Simulation summary

Cd4BeS5 (I-4) was studied in r2SCAN with independent particles and G0W0's gap, where absorption reaches 1 per μm, where its threshold energy hν for an absorption coefficient of 1 per micron equals 2.98 eV.
monoclinic TaDySr2O6 (P2_1/c, no. 14) (gap: HSE06, wavelength: 470, thickness: 500) was studied in r2SCAN with independent particles and HSE06's gap, where absorption reaches 1 per μm (remark: by direct transitions alone, 0.17 eV above the indirect gap), where its threshold energy hν for an absorption coefficient of 1 per micron equals 5.67 eV.
Within r2SCAN+U with independent particles and HSE06's gap, where absorption reaches 1 per μm, spinel cadmium iron oxide (gap: HSE06, wavelength: 589, thickness: 30) (remark: by direct transitions alone, 0.08 eV above the indirect gap) is found to have a threshold energy hν for an absorption coefficient of 1 per micron of 3.47 eV.
orthorhombic Ga8SiO14 (Pmc2_1, no. 26) was studied in r2SCAN with independent particles and HSE06's gap, where absorption reaches 1 per μm (remark: 0.45 eV above the gap), where its threshold energy hν for an absorption coefficient of 1 per micron equals 4.51 eV.
monoclinic TaBiCaO5 (P2_1, no. 4) (gap: HSE06, wavelength: 589, thickness: 500) was studied in r2SCAN with independent particles and HSE06's gap, where absorption reaches 1 per μm (remark: by direct transitions alone, 0.11 eV above the indirect gap), where its threshold energy hν for an absorption coefficient of 1 per micron equals 4.57 eV.
Within r2SCAN with independent particles and HSE06's gap, where absorption reaches 1 per μm, tetragonal GaCuCl4 (P-42c, no. 112) (remark: by direct transitions alone, 0.10 eV above the indirect gap) is found to have a threshold energy hν for an absorption coefficient of 1 per micron of 3.89 eV.
orthorhombic BT2 (BaTi2O5) (Cmcm, no. 63) (gap: HSE06, wavelength: 589, thickness: 500) was studied in r2SCAN with independent particles and HSE06's gap, where absorption reaches 1 per μm (remark: by direct transitions alone, 0.33 eV above the indirect gap), where its threshold energy hν for an absorption coefficient of 1 per micron equals 4.00 eV.
tetragonal In2AgAsTe2 (I-4m2, no. 119) was studied in r2SCAN with independent particles and HSE06's gap, where absorption reaches 1 per μm, where its threshold energy hν for an absorption coefficient of 1 per micron equals 0.71 eV.